r²SCAN predicts that the (105) surface of tetragonal La5Ag4Zn intermetallic (P4/mmm, #123) (terminated by La5Ag4Zn over La5Ag4Zn) has a surface relaxation Δz of the outer La atoms (relative to the slab center, outward positive) of -0.04 Å, a surface relaxation Δz of the outer Ag atoms (relative to the slab center, outward positive) of -0.20 Å and a surface relaxation Δz of the outer Zn atoms (relative to the slab center, outward positive) of -0.12 Å. r²SCAN gives a neutral vacant Ru site (VRu) in orthorhombic holmium ruthenium boride (Ho2RuB6) (Pbam, #55) (ruthenium chemical potential at its upper limit) a ΔEf of 3.48 eV. PBE0 predicts that the Hf–vacancy complex (HfAl–VN) in wurtzite AlN (remark: Hf_Al–v_N(+4) may not be converged; at or just beyond a band edge in HSE06) has a (3+/4+) defect level above the top of the valence band of 0.24 eV and a (3+/4+) defect level below the bottom of the conduction band of 6.09 eV. r²SCAN gives the (100) surface of α-P3N5 (C2/c, #15) (terminated by PN2 over PN, PN2 and N) a surface relaxation Δz of the outer P atoms (relative to the slab center, outward positive) of -0.41 Å. r2SCAN with HSE06 band edges gives Sb incorporated on the Ge sublattice (SbGe) in monoclinic Cu2CdGeSe3S (Cm, #8) a photoluminescence linewidth at room temperature for recombination of a valence-band hole with the defect in charge state 0 of 0.23 eV. r2SCAN with HSE06 band edges predicts that S vacancy in Ga3Al2P3S3 (Pmm2) (site 1b at 0 0.5 0.22) (remark: further charges may be stable) has a (0/2+) defect level above the top of the valence band of 0.50 eV and a (0/2+) defect level below the bottom of the conduction band of 2.17 eV. r²SCAN gives the (110) surface of pyrochlore La2Hf2O7 (terminated by a half-occupied layer of LaHf over 2 O) an energy of filled surface states above the top of the valence band of 0.36 eV, an energy of the lowest unoccupied surface state below the CBM of 2.68 eV and an average surface stress (fxx + fyy)/2 (positive in tension) of -1.3 N/m. r²SCAN gives the (100) surface of orthorhombic GdAl intermetallic (Pbcm, #57) (terminated by Gd over Al) an average surface stress (fxx + fyy)/2 (positive in tension) of 0.9 N/m. HSE predicts that the (001) surface of tetragonal Al2CS (I-42d, #122) (terminated by a half-occupied layer of Al over CS, from the bulk band edges) has an electron affinity (EA) of 3.29 eV. r2SCAN with HSE06 band edges predicts that P incorporated on the N sublattice (PN) in B1 YN (under the most favorable growth conditions for the defect) has a formation energy (charge 0, Fermi level at VBM) of 2.20 eV. r2SCAN+rVV10 predicts that the (001) surface of monoclinic BaAu2SbAs (P21/m, #11) (terminated by a half-occupied layer of Au over Sb) has an electron work function of 4.98 eV. r²SCAN gives a small electron polaron in monoclinic RbTaO3 an energy gain of the trapped state over the delocalized state of 0.36 eV, an Ec − Et of 1.19 eV and an energy cost of the lattice distortion of 0.83 eV. r2SCAN+rVV10 with HSE06 band edges predicts that antisite Bi on the Te sublattice (BiTe) in rhombohedral bismuth scandium telluride (BiScTe3) (R3m, #160) (3a position (0, 0, 0.39), optimal growth conditions for forming this defect) has a formation energy with the Fermi level at midgap of -0.39 eV. r2SCAN+rVV10 with HSE06 band edges gives antisite Se on the Zn sublattice (SeZn) in rhombohedral ordered Mg0.5Zn0.5Se (R3m, #160) a (1+/2+) defect level above the top of the valence band of 0.28 eV, a (1+/2+) defect level below the bottom of the conduction band of 2.49 eV, a (0/1+) defect level above the top of the valence band of 0.81 eV, a donor ionization energy (0/1+) of 1.96 eV, an acceptor ionization energy (1-/0) of 1.90 eV and a (1-/0) defect level below the bottom of the conduction band of 0.86 eV. r2SCAN with HSE06 band edges predicts that a vacant Ca site (VCa) in CaGeO3 perovskite (Pnma, #62) (under the most favorable growth conditions for the defect) has a formation energy with the Fermi level at midgap of 2.63 eV. r2SCAN+rVV10 with HSE06 band edges gives Se vacancy in CsTbZnSe3 (Cmcm) (site 8f at 0 0.38 0.56) (remark: further charges may be stable; 4f levels left out) a (1+/2+) defect level above the top of the valence band of 1.13 eV, a (1+/2+) defect level below the bottom of the conduction band of 1.86 eV, a (0/1+) defect level above the top of the valence band of 1.23 eV and a donor ionization energy (0/1+) of 1.76 eV. HSE gives a H interstitial (H_i) in trigonal BaBPO5 (P3221, #154) a (1-/1+) defect level above the top of the valence band of 4.14 eV and a (1-/1+) defect level below the bottom of the conduction band of 3.39 eV. r2SCAN+rVV10 predicts that triclinic silver palladium gold fluoride (AgPd2AuF8) (P-1, #2) has an interlayer spacing in the crystal of 2.98 Å and a closest atomic contact between neighboring layers of 2.71 Å. r2SCAN with HSE06 band edges gives interstitial Al (Al_i) in t-AlF3 (under the most favorable growth conditions for the defect) a formation energy with the Fermi level at midgap of 1.98 eV. In experiments on MoO3 (Pnma), the electron affinity is 6.4 eV. HSE predicts that the (100) surface of α-MoO3 (Pnma) (ending in O over Mo, from the bulk band edges) has an electron affinity (EA) of 6.30 eV. r2SCAN with HSE06 band edges predicts that a vacant O site (VO) in double perovskite NaCa2IO6 (atomic position 4e: 0.18, 0.17, 0.45) (remark: further charges may be stable) has a (1+/2+) defect level above the top of the valence band of 1.82 eV, a (1+/2+) defect level below the bottom of the conduction band of 3.07 eV, a (0/1+) defect level above the top of the valence band of 2.14 eV and a donor ionization energy (0/1+) of 2.75 eV. r2SCAN+rVV10 predicts that the (110) surface of orthorhombic Te2SO7 (Pmn21, #31) (terminated by 2 O over O, from the bulk band edges) has a VBM depth below vacuum of 7.68 eV. r2SCAN+rVV10 predicts that a random alloy of Bi1.75Ir0.25Te3 (R-3m) has an atomic volume of 33.8 A^3/atom. r2SCAN+rVV10 predicts that a neutral vacant Ba site (VBa) in monoclinic barium tin phosphide (Ba3SnP3) (P21/c, #14) (4e site (0.23, 0.57, 0.2), under Ba-rich conditions) has an E_f (unrelaxed) of 4.54 eV and a change in net magnetisation of 0.0 Bohr magnetons. r2SCAN with HSE06 band edges gives Ca vacancy in Sr2CaWO6 (P21/c) (in the growth that favours it most) a formation energy (charge +1, Fermi level at VBM) of 1.87 eV, a formation energy (charge -1, Fermi level at VBM) of 4.59 eV and a formation energy (charge -2, Fermi level at VBM) of 5.97 eV. r2SCAN+rVV10 gives the (010) surface of orthorhombic Sr2GaAsSe5 (Cmc21, #36) (terminated by a half-occupied layer of Se over Se) a surface energy of 0.66 J m⁻². r2SCAN+rVV10 with HSE06 band edges predicts that Co incorporated on the In sublattice (CoIn) in orthorhombic barium bismuth indium sulfide (Ba2BiInS5) (Cmc21, #36) (remark: further charges may be stable) has a number of unpaired spins in charge state 0 of 4 and a number of unpaired spins in charge state -1 of 3. r2SCAN with HSE06 band edges predicts that N on O's site in Sr3P6O6N8 (P-3) has a number of unpaired spins in charge state +1 of 2, a number of unpaired spins in charge state 0 of 1 and a number of unpaired spins in charge state -1 of 0.00. r2SCAN+rVV10 predicts that the (10-11) surface of rhombohedral strontium tin arsenide (Sr14Sn3As12) (R3, #146) (terminated by Sr over As, from the bulk band edges) has a VBM depth below vacuum of 3.91 eV. r²SCAN gives the Be–vacancy complex (BeGa–VGa) in wurtzite GaN (remark: Be_Ga–v_Ga can rearrange into a lower defect) a (2-/1-) defect level above the top of the valence band of 1.26 eV and a (3-/2-) defect level above the top of the valence band of 1.67 eV. r²SCAN gives the Ta–H complex (Ta_Hf–H_i) in ferroelectric orthorhombic HfO2 (remark: some electrons of Ta_Hf–H_i(-6) may be the host's own; Ta_Hf–H_i(-6) may not be converged; some electrons of Ta_Hf(-5) may be the host's own; Ta_Hf(-5) may not be converged) a binding energy Eb (Ta_Hf^5- + H_i^1- → (Ta_Hf–H_i)^6-, energy cost of separating the pair) of 0.11 eV. HSE gives the (010) surface of orthorhombic Cd(NH3)2B6O10N2H6 (Fdd2, #43) (terminated by H over N, from the bulk band edges) a VBM depth below vacuum of 7.19 eV.